## Ge (Fd-3m) with In on 1.56% of the Ge sites (6.8×10²⁰ cm⁻³), periodic array of neutral dopants, at the undoped r2SCAN lattice, no spin-orbit coupling, conduction band edge taken at L
r²SCAN results
remark: not checked against measurements
carrier group velocity at the Fermi surface divided by that of the pristine host band, corrected for the array's zone folding: 0.99
Bloch character of the unfolded band at the Fermi energy: 87 %
In character of the band at the Fermi surface: 4.7 %
contribution of the replaced host atom to the band at the Fermi surface before doping: 1.6 %

## gas-phase DEA channel ZrCl3(OCH2CF3) + e⁻ → ZrCl3⁻ + OCH2CF3
r2SCAN-D4//ωB97X-D3(BJ) results
remark: not checked against measurements; a ground state's spin is unsure
thermochemical threshold at 0 K: 3.55 eV

## the reaction cyclo[CH(SiH2)CHCHCHCH]* → cyclo[CH(SiH)CHCHCHCH]* + H* on Si-terminated tetragonal MoSi2(112)
optB88-vdW//rev-vdW-DF2 results
remark: the same calculation in rev-vdW-DF2 missed its lab check; the surface itself rearranges; the saddle has no imaginary mode on a rigid slab
energy barrier for the surface reaction from the adsorbed initial state: 0.55 eV

## monoclinic hafnium(IV) oxide in No. 14, bromine substituting for oxygen (Br_O), on the O site with 3 Hf neighbours at a mean 2.08 Å, net spin 0 μB at charge +3 and 1 μB at charge +2
HISS results
remark: it has rearranged away from the named sites; a lower electronic state was found; one charge is never the lowest (negative U); from an extrapolated curve; such barriers missed their lab check, and real ones can be far lower
classical thermal barrier for electron capture from the 1D configuration-coordinate model, starting charge state +3: 0.26 eV

## loss of a C atom from CHC* to the Al/Sc-terminated Al3Sc(111) surface, leaving CH* + C*
optB88-vdW//rev-vdW-DF2 results
remark: the same calculation in rev-vdW-DF2 missed its lab check
energy barrier for the surface reaction from the adsorbed initial state: 1.06 eV

## gas-phase ion-pair formation e⁻ + SiH(OEt)2 → SiH(OEt)⁻ + OEt⁺ (rearranged) + e⁻
CCSD(T)//ωB97X-D3(BJ) results
remark: not checked against measurements
thermochemical threshold at 0 K: 9.29 eV

## gas-phase reaction SiCl3OH → SiCl3O + H
optB88-vdW//PBE0-D3(BJ) results
remark: not checked against measurements
ΔH_298K of reaction: 492.4 kJ/mol

## corundum (aluminum(III) oxide), selenium substituting for oxygen (Se_O)
G0W0 from r2SCAN + r2SCAN relaxation energies results
remark: an unsure finite-size correction; the host's gap may be too narrow; not converged with the cell's size; not checked against measurements
(5+/4+) charge transition level above the VBM: 1.60 eV

## bare Cu(111), bis(cyclopentadienyl)cobalt adsorbed on a full inhibitor layer of acetylacetone (enol) (bound by Hacac → C5H7O2* + ½ H2; 2.7 per nm²), 1.48 nm² cell, gas at 10 Pa
transition-state theory on rev-vdW-DF2//r2SCAN+rVV10 results
remark: not checked against measurements; the inhibitors move aside, over an unknown barrier; with estimated vibrations
base-10 logarithm of the equilibrium fractional coverage of the intact adsorbate at 250 °C, without reactions: -7.0

## a-SiO_x with x = 1.5 (simulation cell: Si44O66), reaction Si-Si + NH3 → Si-NH2 + H-Si of one molecule with one Si-Si bond, at one 2.36 Å bond picked for a low product, with the attacked Si bonded to 2 O and 2 Si, and the leaving Si to 2 O and 2 Si at angles of 97°, 115° and 117° to the bond, in the product
r2SCAN+rVV10 results
remark: the glass is a bond-switching model
distance of the leaving Si from the Si under attack: 3.63 Å
Si···N separation of the attacked centre and the guest molecule's N: 1.71 Å
distance between the N of the molecule and the transferred H: 4.16 Å
leaving Si–transferred H separation: 1.48 Å

## Ta(NMe2)5 adsorbed on Si(111), with one H on each top Si atom, coverage 0.87 per nm², intact
r2SCAN+rVV10 results
energy cost of deforming the surface to its adsorbed geometry: 0.01 eV
molecular deformation energy on adsorption: 0.06 eV
interaction energy between the deformed adsorbate and the deformed surface: -0.60 eV
nonlocal correlation contribution to the adsorption energy (dispersion): -0.54 eV

## LuRh in Pm-3m, r2SCAN structure
PBEsol results
Fermi velocity averaged over the Fermi surface: 6.85 ×10⁵ m/s

## SiO2/Si0.5Ge0.5(001) stack with the Si0.5Ge0.5 coherently strained to silicon, Si atom (bonded to 4 O at 1.61 to 1.63 Å; 1.2 Å into the amorphous SiO2 from the interface) in a stack
HSE06 results
remark: one small model of the interface; the alloy is an ordered stand-in
IAO partial charge on Si in the ground state: 1.83 e

## bare W(110), NH3 adsorbed on a full inhibitor layer of butanethiol (bound by BuSH → C4H9* + S* + ½ H2; 2.7 per nm²), 1.48 nm² cell
optB88-vdW//r2SCAN+rVV10 results
remark: r2SCAN+rVV10 missed its lab check on layers' densities and losses; includes a rearrangement of the surface
molecular E_ads, negative for exothermic adsorption: -0.37 eV

## Al(Me-amd)(CH3)2* → Al(CH3)2* + Me-amd* on Al/Co-terminated CoAl(110), Me-amd: N,N'-dimethylacetamidinate
optB88-vdW//rev-vdW-DF2 results
remark: this method puts whole depositions too far uphill; a bond is so stretched that an adsorbate may be little more than its pieces
reaction energy with each species adsorbed separately: 0.09 eV

## gas-phase reaction GeMe3(OEt) → GeMe3 + OEt
a collision-limit estimate on r2SCAN-D4//PBE0-D3(BJ) results
remark: not checked against measurements
upper bound on log10(k∞/s⁻¹) at 200 °C: -20.6
upper bound on log10(k∞/s⁻¹) at 300 °C: -13.5
upper bound on log10(k∞/s⁻¹) at 400 °C: -8.6

## polar orthorhombic (Pca21) Hf0.5Zr0.5O2 with Sc on 12.5% of the cation sites and Ta on 12.5% of the cation sites, stress-free, one quasi-random Hf12Zr12Sc4Ta4O64 cell, single domain, axis 1 the long one and 3 along the polarization as counted from fluorite
PBEsol results
remark: not checked against measurements
elastic constant C11: 359 GPa
elastic constant C22: 379 GPa
elastic constant C33: 369 GPa
elastic constant C23: 124 GPa
elastic constant C13: 105 GPa
elastic constant C12: 139 GPa

## an extra C atom in amorphous Ta4N5, in one cell, at the most stable site, with nearby atoms Ta 2.10, Ta 2.15, Ta 2.19, Ta 2.22, Ta 2.26 Å away
r²SCAN results
remark: a learned potential made the glass
partial charge on carbon from Bader analysis: -1.64 e
approximate partial volume of C: 5.3 Å³
maximum host-atom displacement (Ta atom): 1.37 Å

## antipolar orthorhombic (Pbca) HfO2 with Nd on 6.25% of the cation sites and compensating vacancies on 1.56% of the O sites, stress-free, one quasi-random Hf30Nd2O63 cell
PBEsol results
remark: not checked against measurements; 4f levels left out
calculated energy gap (counting any defect levels): 4.04 eV

## amorphous multicomponent oxide with In, Ga and Zn cations in a mole ratio of 2:2:1, O atom (bonded to 2 In, 1 Ga and 1 Zn; to 1 In, 1 Ga and 1 Zn without the defect; 2.55 Å from the defect) at interstitial H (charge -1; as H on metal; nearest metals In at 1.9 Å, In at 2.0 Å, Zn at 2.5 Å, Ga at 2.7 Å and Zn at 3.1 Å)
HSE06 on r2SCAN geometries results
remark: such values missed their lab check; a learned potential made the glass; usually not the lowest form at this charge; includes a lasting rearrangement of the glass
oxygen-17 quadrupolar coupling C_Q: -2.38 MHz

## aqueous exchange reaction with reactants CH3COOH + Sn(OH)3(OSn(OH)3) and products Sn(OH)3(OC(O)(CH3)) + Sn(OH)4, undissociated molecules at 1 mol/L in pure water, no explicit solvent
DLPNO-CCSD(T)/CBS//B3LYP-D4 plus ωB97M-V/SMD solvation results
remark: checked against only a few measurements
Δ_rG(25 °C): 16.2 kJ/mol

## SiO2/Si0.75Ge0.25(110) stack with the Si0.75Ge0.25 coherently strained to silicon, O atom (bonded to 2 Si at 1.62 to 1.63 Å with an angle of 145°; 5.5 Å into the amorphous SiO2 from the interface) in a stack
r2SCAN ΔSCF on HSE06 geometries results
remark: atoms' shifts narrowly missed their lab check; one small model of the interface
O 1s core-level shift with respect to the mean binding energy in the a-SiO2 interior: 0.13 eV

## adsorbed AlH2(N(CH3)2) on RuAl(100) with Al termination
detailed balance with unit sticking on optB88-vdW//rev-vdW-DF2 results
remark: the same calculation in rev-vdW-DF2 missed its lab check on binding energies
desorption rate constant at 200 °C, log10(k/s⁻¹): -9.8
desorption rate constant at 300 °C, log10(k/s⁻¹): -4.9
desorption rate constant at 400 °C, log10(k/s⁻¹): -1.5

## the reaction AlH3* → AlH2* + H* on Mo(110)
RPBE//rev-vdW-DF2 results
remark: this method puts whole depositions too far uphill
reaction energy with each species adsorbed separately: -0.23 eV

## 4H-carborundum in No. 186, chlorine–silicon defect pair (Cl_C–Si_C), 4H polytype, charge +1, Cs symmetry, local vibrational mode: the highest of 3, in a phonon gap
PBEsol at r2SCAN's lattice results
remark: its lab check passed, but had no case like this; the structure may be metastable in r2SCAN
harmonic vibrational frequency: 674 cm-1

## gas-phase reaction Al(CH3CH(CH3)O)(CH3)2 + cyclo[NHSiH2NHSiH2] → Al(NHSiH2NHSiH2CH3)(CH3CH(CH3)O)(CH3), second reactant: a molecular model of a silazane ring of two Si; surface modeled: silicon nitride
transition-state theory with Eckart tunneling on ωB97M-V//ωB97X-D3(BJ) results
remark: not checked against measurements; a structure keeps a stray imaginary mode; overstated, as the saddle lies below the reactants
log10 k at 100 °C (high-pressure limit, k in cm³ molecule⁻¹ s⁻¹): -14.0
log10 k at 200 °C (high-pressure limit, k in cm³ molecule⁻¹ s⁻¹): -14.6
log10 k at 300 °C (high-pressure limit, k in cm³ molecule⁻¹ s⁻¹): -14.9
log10 k at 400 °C (high-pressure limit, k in cm³ molecule⁻¹ s⁻¹): -15.1

## the reaction Al(CH3)2F* → Al(CH3)2* + F* on Al/Ir-terminated IrAl(110)
rev-vdW-DF2 results
remark: this method missed its lab check
energy barrier for the surface reaction from the adsorbed initial state: 1.17 eV
apparent activation barrier, referenced to the gas-phase reactant: -0.88 eV

## clean amorphous InGaZnO4 surface, surface Zn atom (bonded to 3 O, and to C of the adsorbate; 1.7 Å below the adsorbate-free surface's top heavy atom) beside reacted MgCp2 (split into C5H5Mg (on O and Zn) and C5H5 (on In)), coverage 0.86 per nm²
r2SCAN ΔSCF on r2SCAN+rVV10 geometries results
remark: its lab check passed, but had no case like this; one small patch, and a learned potential made the glass; its calibration, in a metal, may not carry over; other products may be lower
Zn 2p3/2 BE (vs. E_vac of the adsorbate-free surface, one-point calibration to experiment): 1027.51 eV

## Zr5InPb3 in No. 193, r2SCAN structure
LAK results
Fermi velocity averaged over the Fermi surface: 3.53 ×10⁵ m/s

## gas-phase dissociation InH(OiPr) → In(OiPr) + H
r2SCAN-D4//ωB97X-D3(BJ) results
remark: not checked against measurements
energy required to break the bond at T = 0 K: 1.03 eV

## MoOCl4 adsorbed on Ru(0001), with a quarter layer of O in hcp hollows (2×2), coverage 0.99 per nm², intact
r2SCAN+rVV10 results
remark: not checked against measurements; at best metastable, as a reacted form is lower in r2SCAN+rVV10
adsorbate binding energy E_b (more negative = stronger binding): -3.52 eV

## Y2Au2In in P4/mbm, r2SCAN structure
HSE06 + Boltzmann transport with a constant mean free path results
remark: not checked against measurements
three-axis-averaged transverse orbital Δρ/ρ(0) at Bℓ = 100 T nm (ℓ the mean free path): 3.2 %
three-axis-averaged transverse orbital Δρ/ρ(0) at Bℓ = 1000 T nm (ℓ the mean free path): 61 %
three-axis-averaged longitudinal orbital magnetoresistance at Bλ = 100 T·nm: 2.3 %
three-axis-averaged longitudinal orbital magnetoresistance at Bλ = 1000 T·nm: 25 %